DFT results

compound  space group  system  theory  result
MgMn2Rh2P4  P21/m  -  r2SCAN+rVV10  energy of formation -0.59 eV/atom
Hf2Mn4Al3C3  Cmcm  -  r²SCAN  shear modulus 122 GPa; Young's modulus 280 GPa
hexagonal Ca3Si4  P63/m, No. 176  -  r²SCAN  density 2.47 g/cm³; energy above competing phases -1 meV/atom; cohesive energy 4.09 eV/atom
monoclinic NaNiO2  C2/c, No. 15  -  HSE  calculated least direct gap 1.97 eV
orthorhombic AlPSe2S2  P222, No. 16  -  HSE  calculated band gap 2.50 eV
monoclinic CuHgO2  P21/c, No. 14  -  r2SCAN+rVV10  volume 12.7 Å³/atom
VCrGe2  Cmmm  -  r²SCAN  calculated band gap 0.00 eV
cubic NbV2In  Fm-3m, No. 225  (311) surface plane  GGA-PBEsol  surface energy 2.31 J/m2
rhombohedral LiMgGeNbO6  R3, No. 146  -  GGA-PBEsol  energy of formation -2.37 eV/atom
trigonal LaCuZrN2  P3m1, No. 156  -  r²SCAN  volume 18.2 Å³/atom
Sc2Ge  Pmma  -  r²SCAN  energy of formation -0.79 eV/atom
monoclinic VSbF8  P21/c, No. 14  -  r2SCAN+rVV10  net moment 0.00 μB/atom
ZrTa2Zn  P4mm  -  r²SCAN  volume 18.2 Å³/atom
tetragonal Sr3NiO4  I4/mmm, No. 139  -  r2SCAN+U  energy of formation -2.42 eV/atom
AgTiVO5  I4/mmm  -  r²SCAN  volume 17.2 Å³/atom
trigonal ScMg2Si2  P-3m1, No. 164  -  r²SCAN  energy of formation -0.27 eV/atom
cubic RuIr3  Pm-3m, No. 221  -  r²SCAN  volume 14.0 Å³/atom
In2AlN2  Cmc21  -  r²SCAN  density 6.11 g/cm³; energy above competing phases 47 meV/atom; cohesive energy 4.24 eV/atom; states at Fermi level 0.08 per eV per atom
monoclinic CrV3O8  C2, No. 5  -  r2SCAN+U  volume 10.1 Å³/atom
monoclinic Ag2PbCdO4  C2/m, No. 12  -  r²SCAN  net moment 0.00 μB/atom
Ca3AlAs3  Cmce  -  r²SCAN  density 3.50 g/cm³; cohesive energy 3.88 eV/atom
Cs6Te2S  I4/mmm  -  r2SCAN+rVV10  energy of formation -1.23 eV/atom
monoclinic Bi2NiSiS6  P21/c, No. 14  -  r2SCAN+rVV10  largest atomic moment 1.40 μB; magnetisation 0.00 T; lead of parallel spins over the best other order -4 meV per magnetic atom
monoclinic Ba3Sn3N4  C2/m, No. 12  -  r²SCAN  net moment 0.00 μB/atom
orthorhombic La2SiN2S2  Pmmn, No. 59  -  r2SCAN+rVV10  volume 18.5 Å³/atom
hexagonal Mg2Nb3VN6  P63/mcm, No. 193  double counting: fixed, bands: pbesol, kelvin: 600  PBEsol+DMFT at 600 K with a fixed double counting, paramagnetic  paramagnet's gap by DMFT 0.0 eV; mass enhancement by DMFT 1.50; electronic heat capacity coefficient γ by DMFT, per formula unit 14.9 mJ/(mol K²); paramagnet's largest lasting local moment along one axis by DMFT 0.60 μB; largest instantaneous local moment along one axis by DMFT 1.78 μB
La2ScN3  C2/m  -  r²SCAN  volume 16.0 Å³/atom
trigonal PdIn2GeTe5  P3m1, No. 156  -  r2SCAN+rVV10  density 6.40 g/cm³; energy above competing phases 76 meV/atom; cohesive energy 3.21 eV/atom; states at Fermi level 0.12 per eV per atom
triclinic CaHg2O3  P-1, No. 2  -  r²SCAN  density 7.98 g/cm³; energy above competing phases 28 meV/atom; cohesive energy 3.31 eV/atom
tetragonal BaMnNi3ZnGaGeAs  P4/nmm, No. 129  -  r²SCAN  calculated band gap 0.00 eV
monoclinic ScPS4  C2/m, No. 12  -  r2SCAN+rVV10  energy of formation -1.08 eV/atom
monoclinic Na2OsVO6  C2/m, No. 12  (110) surface plane  r²SCAN  surface energy 0.93 J/m2